| compound | system | functional | shortest Be bond length at the most stable site at the domain wall [Å] | Be Bader charge at the energetically favored wall site [e] | distance from Be to its nearest bonded neighbor in the preferred domain [Å] | Bader charge on Be in the energetically favoured domain [e] |
|---|---|---|---|---|---|---|
| wurtzite AlN with Be replacing Al at the 180° domain wall on (21-30) | an IDB* with a kink every 2½ cells, whose step moves those kinks, charge -1, one defect per 82 Å² of wall | r2SCAN+rVV10 | 1.80 | 1.73 | 1.82 | 1.73 |
| wurtzite ZnO with Be replacing Zn at the 180° domain wall on (21-30) | an IDB* with a kink every 2½ cells, whose step moves those kinks, charge 0, one defect per 89 Å² of wall | r2SCAN+rVV10 | 1.68 | 1.77 | 1.69 | 1.77 |